{"compound": "monoclinic FeNb3Ta2", "space_group": "Cm, no. 8", "method": "r2SCAN+rVV10", "net spin moment [μ_B/atom]": 0.08}
{"compound": "tetragonal CoPt2Zr(100)", "space_group": "I4/mmm, no. 139", "system": "7.8 Å thin film", "method": "DFT-r2SCAN", "net spin moment [μ_B/atom]": 0.36}
{"compound": "tetragonal CoCu2Pt", "space_group": "I4/mmm, no. 139", "method": "AM05", "net spin moment [μ_B/atom]": 0.52}
{"compound": "tetragonal Ni6RhW(100)", "space_group": "I4/mmm, no. 139", "system": "9.1 Å thin film", "method": "DFT-PBEsol", "net spin moment [μ_B/atom]": 0.10}